Calculated properties

Q: What does DFT (PBEsol) give for Ag6InSn (space group P4/mmm) (remark: doubtful)?
A: The density of states within about 0.4 eV of the Fermi level is 0.278 states/eV per atom.

Q: What does DFT (PBE) give for an Al_Sn center in L21 Fe2SnTi (25% Al)?
A: The density of states within about 0.4 eV of the Fermi level is 0.454 states/eV per atom.